{"formula": "MgFeRh4Al2", "sg": "P4/mmm", "xc": "r2SCAN meta-GGA", "mean Mg Bader volume [Å³]": 4.7, "mean Fe Bader volume [Å³]": 10.0, "mean Rh Bader volume [Å³]": 20.4, "mean Al Bader volume [Å³]": 5.8}
{"formula": "B1 CsF", "xc": "r2SCAN meta-GGA", "mean Cs Bader volume [Å³]": 36.1, "mean F Bader volume [Å³]": 18.1}
{"formula": "IrRh5Fe2", "sg": "I4/mmm, tetragonal", "xc": "r2SCAN meta-GGA", "mean Fe Bader volume [Å³]": 9.7, "mean Rh Bader volume [Å³]": 14.4, "mean Ir Bader volume [Å³]": 16.4}
{"formula": "Ga2CaBr8", "sg": "C2/m, monoclinic", "xc": "r²SCAN+rVV10", "mean Ca Bader volume [Å³]": 13.9, "mean Ga Bader volume [Å³]": 12.6, "mean Br Bader volume [Å³]": 39.7}